When the reaction TiCl4 → TiCl3* + Cl* on a-Al$_2$O$_3$ (7.2 OH/nm²) (1.11 nm² cell, gas at 10 Pa) is calculated with transition-state theory on ωB97M-V//r2SCAN+rVV10 (remark: r2SCAN+rVV10 missed its lab check on sticking probabilities; an unconfirmed saddle; one patch of a glass that a learned potential made; other bonds change too; the saddle may be that of another motion; the slab has a lower form; with estimated vibrations), the log k (base 10, k in s⁻¹) for the surface reaction from the adsorbed state at 250 °C is 8.6.
When the reaction Ru(EtCp)(dmpd) → C14H19Ru* + H* (by C-H scission, with the H going to the surface's N; Ru(EtCp)(dmpd) = (2,4-dimethylpentadienyl)(ethylcyclopentadienyl)ruthenium) on clean (100)-oriented TiN surface (1.16 nm² cell, gas at 10 Pa) is calculated with transition-state theory on optB88-vdW//r2SCAN+rVV10 (remark: r2SCAN+rVV10 missed its lab check on sticking probabilities; with estimated vibrations), the log k (base 10, k in s⁻¹) for the surface reaction from the adsorbed state at 250 °C is 1.9.
We ran transition-state theory on optB88-vdW//r2SCAN+rVV10 on the reaction [C8H17S]* + Hf(NMe2)4 → NMe2* + [C8H17S]Hf(NMe2)3 (Hf(NMe2)4 = tetrakis(dimethylamido)hafnium) at a full inhibitor layer of 1-octanethiol (bound by OctSH → C8H17S* + ½ H2; 6.1 per nm²) on Cu(111) (clean surface) (1.48 nm² cell, gas at 10 Pa) (remark: not checked against measurements; a surface atom is drawn up, over an unknown barrier; an inhibitor lifts off the surface, over an unknown barrier; from a constrained structure, not a true saddle; with estimated vibrations) and found that its log k (base 10, k in s⁻¹) for the surface reaction from the adsorbed state at 250 °C is -27.3.
We ran transition-state theory on HSE06-D3(BJ)//r2SCAN+rVV10 on the reaction BuSH → SBu* + H* (by S-H scission, opening one of the surface's Si-O bonds; BuSH = butanethiol) on alpha-cristobalite SiO$_2$(101) with a surface Cl concentration of 4.9 atoms nm⁻² (1.63 nm² cell, gas at 10 Pa) (remark: r2SCAN+rVV10 missed its lab check on sticking probabilities; a lower path may exist; with estimated vibrations) and found that its log k (base 10, k in s⁻¹) for the surface reaction from the adsorbed state at 250 °C is -8.5.
When the reaction MoOF4 → MoOF3* + F* at a full inhibitor layer of acetic acid (bound by AcOH + NH2* → C2H3O2* + NH3; 4.3 per nm²) on a-Si$_3$N$_4$ slab terminated by NH$_2$ (4.3 nm⁻²) and NH (4.3 nm⁻²) (1.16 nm² cell, gas at 10 Pa) is calculated with transition-state theory on optB88-vdW//r2SCAN+rVV10 (remark: not checked against measurements; from a constrained structure, not a true saddle; its edge-sharing tetrahedra may be unusually reactive; one patch of a glass that a learned potential made; the slab has a lower form; the true top may be higher; with estimated vibrations), the log k (base 10, k in s⁻¹) for the surface reaction from the adsorbed state at 400 °C is 2.7.
When the reaction SiH2(NEt2)2 → SiH2(NEt2)* + NEt2* (SiH2(NEt2)2 = bis(diethylamino)silane) on W(110) (clean surface) (1.13 nm² cell, gas at 10 Pa) is calculated with transition-state theory on optB88-vdW//r2SCAN+rVV10 (remark: r2SCAN+rVV10 missed its lab check on sticking probabilities; crowded by its periodic images; with estimated vibrations), the log k (base 10, k in s⁻¹) for the surface reaction from the adsorbed state at 250 °C is 10.7.
We ran transition-state theory on rev-vdW-DF2//r2SCAN+rVV10 on the reaction Mo(NtBu)2(NMe2)2 → Mo(NtBu)2(NMe2)* + NMe2* (Mo(NtBu)2(NMe2)2 = bis(tert-butylimido)bis(dimethylamido)molybdenum) on Mo(110) (clean surface) (1.54 nm² cell, gas at 10 Pa) (remark: this method missed its lab check on sticking probabilities; with estimated vibrations) and found that its log k (base 10, k in s⁻¹) for the surface reaction from the adsorbed state at 250 °C is 7.0.
When the reaction HfCp(NMe2)3 → Hf(C5H5)(NMe2)2* + NMe2* (HfCp(NMe2)3 = (cyclopentadienyl)tris(dimethylamido)hafnium) at a full inhibitor layer of pivalic acid (bound by tBuCOOH → C5H9O2* + ½ H2; 3.8 per nm²) on Ru(0001) (clean surface) (1.57 nm² cell, gas at 10 Pa) is calculated with transition-state theory on optB88-vdW//r2SCAN+rVV10 (remark: not checked against measurements; from a constrained structure, not a true saddle; the inhibitors move aside, over an unknown barrier; with estimated vibrations), the log k (base 10, k in s⁻¹) for the surface reaction from the adsorbed state at 250 °C is -38.7.
We ran transition-state theory on rev-vdW-DF2//r2SCAN+rVV10 on the reaction [C2H5S]* + Hf(NMe2)4 → NMe2* + [C2H5S]Hf(NMe2)3 (Hf(NMe2)4 = tetrakis(dimethylamido)hafnium) at a full inhibitor layer of ethanethiol (bound by EtSH + OH* → C2H5S* + H2O; 3.3 per nm²), less one molecule per cell, on amorphous HfO2 with 6.7 OH per nm² (1.19 nm² cell, gas at 10 Pa) (remark: not checked against measurements; an unconfirmed saddle; one patch of a glass that a learned potential made; with estimated vibrations) and found that its log k (base 10, k in s⁻¹) for the surface reaction from the adsorbed state at 250 °C is 0.0.